Simulation summary

| Formula | Functional | Remark | Activation barrier from the separately adsorbed reactants [eV] |
|---|---|---|---|
| cyclo[C(C(C)(CH₂))CHCHC(CH₂)CHCH]_ad + O_ad → cyclo[C(C(C)(CH))CHCHC(CH₂)CHCH]_ad + OH_ad on the (0001) surface of Ru | optB88-vdW//rev-vdW-DF2 | the same calculation in rev-vdW-DF2 missed its lab check | 1.80 |